Calculated properties

Within rev-vdW-DF2, BO on the Si-terminated (101̄2) surface of TaSi₂ is found to have a d_min(B–Ta), adsorbate B to surface Ta of 2.21 Å, a d_min(B–Si), adsorbate B to surface Si of 2.27 Å, a d_min(O–Si), adsorbate O to surface Si of 1.85 Å, a d_min(O–Ta), adsorbate O to surface Ta of 2.32 Å and a d_B–O of the adsorbed species of 1.37 Å.
Within r2SCAN+rVV10, B2H6 adsorbed on bare Ta(110) (coverage 0.81 per nm², reacted: split into 2 × BH2 (on Ta) and 2 × H (on Ta), 4 B-H bonds opened) is found to have a d_min(B_ads-Ta_surf) of 2.28 Å and a d_min(H_ads-Ta_surf) of 1.95 Å.